## clean m-HfO2(-111), one impact of a neutral 50 eV Xe atom, normal incidence, aimed 0.1 Å from the highest Hf atom, on a line passing 1.69 Å from O at the top and 0.10 Å from Hf 0.9 Å below the top, slab at 0 K, depth measured below the host's highest atom, negative above it
r2SCAN molecular dynamics results
remark: one trajectory, not a mean
depth of the projectile at t = 1.3 fs: -3.84 angstrom
depth of the projectile at t = 8.9 fs: -3.19 angstrom
depth of the projectile at t = 16.5 fs: -2.54 angstrom
depth of the projectile at t = 24.1 fs: -1.89 angstrom
depth of the projectile at t = 31.9 fs: -1.24 angstrom
depth of the projectile at t = 41.3 fs: -0.65 angstrom

## β-Si3N4(0001) with 6.0 NH2 and 6.0 NH per nm² after 6.0 NH2 per nm² were exchanged for Cl, one impact of a neutral 25 eV Ar atom, target at 0 K, bombarded at normal incidence, line of incidence 0.08 Å from H (0.7 Å above the surface) and 0.49 Å from N (0.1 Å deep), depth zero at the highest host atom, negative on the vacuum side
r2SCAN molecular dynamics results
remark: one trajectory, not a mean
depth of the projectile at t = 1.2 fs: -4.60 angstrom
depth of the projectile at t = 7.1 fs: -3.95 angstrom
depth of the projectile at t = 13 fs: -3.31 angstrom
depth of the projectile at t = 19 fs: -2.66 angstrom
depth of the projectile at t = 25.1 fs: -2.04 angstrom
depth of the projectile at t = 32.7 fs: -1.38 angstrom

## bare amorphous Al2O3, one impact of a neutral 25 eV H atom, incident along the normal, aimed at a point 0.1 Å from the highest Al atom, on a line that passes 0.10 Å from Al 0.5 Å below the top and 1.69 Å from O at the top, slab at 0 K, depths below the host's highest atom, negative above it
r2SCAN molecular dynamics results
remark: one trajectory, not a mean; a learned potential made the glass
depth of the projectile at t = 5.7 fs: -0.77 angstrom
depth of the projectile at t = 6.7 fs: -1.35 angstrom
depth of the projectile at t = 7.6 fs: -1.94 angstrom
depth of the projectile at t = 8.6 fs: -2.52 angstrom

## Si(100)-(2×1), with one Cl on each dimer atom, one impact of a neutral 75 eV Ar atom, incident along the normal, aimed at a point 0.1 Å from the middle of the widest gap between the top atoms, on a line that passes 1.90 Å from Si 1.2 Å below the top and 0.15 Å from Si 2.5 Å below the top, slab at 0 K, depths below the host's highest atom, negative above it
r2SCAN molecular dynamics results
remark: the slab is thin for this impact; one trajectory, not a mean
depth of the projectile at t = 523.4 fs: 3.31 angstrom